formula  space group  case  theory  remark  result
SrTaP2O8  C2/m  -2% biaxial strain in the (001) plane  PET-OMAD-S (machine-learned potential)  -  average volume per atom 13.3 Å3/atom
NiCu2Sn4  C2/m, No. 12  -  DFT (LDA)  -  average volume per atom 18.1 Å3/atom
SrAuSn  P6_3/mmc, No. 194  -  DFT-PBEsol  doubtful: it relaxed to a cell whose proportions differ from the given one's by over 8%  electronic density of states near the Fermi level (within about 0.2 eV) 0.682 states/eV per atom; free-carrier plasma energy averaged over all directions 4.541 eV; ħω_p,ab 3.900 eV; intraband plasma frequency ω_p (E ∥ c) 5.608 eV; mean ρ_0 × λ over crystal directions 14.82 10⁻¹⁶ Ω m²; ρλ figure of merit for basal-plane transport 19.74 10⁻¹⁶ Ω m²
Sr4GeTeI2  P2/m, No. 10  -  DFT-PBEsol  without LO-TO splitting  highest-frequency Γ mode without LO–TO splitting 162 cm^-1
Rb2NaBeF6  Fm-3m, No. 225  -  DFT-PBEsol  doubtful: the average over energy may be far from the value at the Fermi level itself, and can even change the other way  electronic density of states near the Fermi level (within about 0.2 eV) 1.376 states/eV per atom
TaC  Cmcm  -  DFT-PBEsol  -  electronic density of states near the Fermi level (within about 0.2 eV) 0.270 states/eV per atom; Fermi velocity averaged over the Fermi surface 7.188 10⁵ m/s
Pb3SnSe3S  Cm, No. 8  -  DFT-PBEsol  -  transverse sound velocity v_t of the polycrystalline aggregate 1.968 km/s; Debye temperature derived from elastic moduli 216.9 K
Y4Cu4O4SSe3  P4mm, No. 99  -  DFT-PBEsol  -  crystallographic density D_x 6.293 g cm⁻³; ⟨d_NN⟩ 2.309 Å; a 5.418 Å; c 8.475 Å; average distance from the Y site to its 4 nearest neighbors 2.218 Å
yttrium hypocarbide electride  R-3m, No. 166  -  DFT-HSE06  -  lowest zone-center optical phonon frequency (negative if imaginary) 127.8 cm^-1
Cd2ZnSeS2  Cmc2_1, No. 36  -  PET-MAD-S 1.6 (machine-learned potential)  -  heat of formation -0.86 eV atom⁻¹
V4Mo  R-3m, No. 166  under 4 GPa  DFT-PBEsol  -  theoretical bandgap energy 0.00 eV
Sc2Cl2I3Br  P1, No. 1  -  r2SCAN+D3(BJ)  -  lowest zone-center optical phonon frequency (negative if imaginary) 44.65 cm^-1
Cs2CaCl2I2  I4/mmm, No. 139  -  DFT-PBEsol  without LO-TO splitting  highest-frequency Γ mode without LO–TO splitting 244 cm^-1
TaTi2SiC4  P3m1, No. 156  uniaxial [0001] strain of -0.8%  DFT (LDA)  -  electronic density of states near the Fermi level (within about 0.2 eV) 0.295 states/eV per atom; total energy per atom referenced to zero strain 0.426 meV per atom; uniaxial stress (tension positive) -1.487 GPa
HfZrCS  P-6m2  -  DFT-PBEsol  -  lowest zone-center optical phonon frequency (negative if imaginary) 87.76 cm^-1; phonon-limited basal-plane resistivity at room temperature 10.90 μΩ-cm; phonon resistivity ρ_ph parallel to c at room temperature 20.52 μΩ-cm; total EPC strength λ 0.139; electron mean free path (EMFP) at room temperature 23.48 nm
SrAgPd2Ga  I-4m2, No. 119  -  PET-OMAD-S (machine-learned potential)  -  C44 20.68 GPa; isotropic Poisson ratio (VRH) 0.399; longitudinal wave velocity of the polycrystalline aggregate 3.663 km/s; transverse sound velocity v_t of the polycrystalline aggregate 1.500 km/s; Debye temperature derived from elastic moduli 185.2 K